Computed values

Q: What does DFT-r2SCAN give for Pb3C2Ge (11-20) in P3m1, No. 156 (d_slab = 4.0 Å)?
A: The E_vac − E_CBM is 4.18 eV.

Task: estimate the DFT (LDA) result for a (11-20)-oriented surface of ScZnInO4 (scandium zinc indium oxide) in R3m, No. 160 (d_slab = 6.9 Å).
Answer: E_vac − E_CBM 4.23 eV

Q: What does DFT-PBE give for a film with its surfaces parallel to the (111) planes of CoSi2 (cobalt silicide) (approx. thickness 9 Å, Fe instead of the outermost Si)?
A: The work function Φ is 4.02 eV.

Task: estimate the DFT-PBE result for a (100)-oriented surface of Ti-W compound TiW in Cmmm, No. 65 (d_slab = 6.3 Å).
Answer: work function Φ 3.67 eV

Q: What does DFT-HSE06 give for an isolated sheet of BiSbTe3?
A: The E_vac − E_CBM is 4.41 eV.

Q: What does HSE06@PBE give for BeZnSTe (11-20) in R3m, No. 160 (d_slab = 7.8 Å)?
A: The ionization energy is 5.80 eV.

Q: What does DFT-r2SCAN give for ordered W0.5Mo0.5 (001) in Imma, No. 74 (d_slab = 9.0 Å) (remark: doubtful)?
A: The average DOS within approximately ±0.2 eV of the Fermi level is 0.778 states/eV per atom.

Q: What does SCAN give for an isolated sheet of I-Cu2WS4 (3 layers thick)?
A: The ionization energy is 5.92 eV.